r2SCAN+U run on PdCu3O4 [No. 65] finished: computed least direct gap = 1.17 eV
r2SCAN+rVV10 run on Al3CdSb5 [No. 17] finished: computed least direct gap = 1.08 eV